Simulation summary

SCAN gives CsCl-type RuSi (remark: doubtful) a density of electronic states g(E) within roughly 0.2 eV on either side of the Fermi level of 0.095 states/eV per atom.
PBEsol predicts that MgGeN2 (space group P3m1, no. 156) (-0.75% biaxial strain in the (0001) plane) has an elastic modulus C33 of 287.8 GPa, an elastic modulus C44 of 51.97 GPa, a strain energy per atom of 1.397 meV per atom, a direction-averaged in-plane stress σip (positive for tension) of -2.459 GPa, a Poisson's ratio (Hill) of 0.286 and a longitudinal sound velocity vl (polycrystalline) of 7.408 km/s.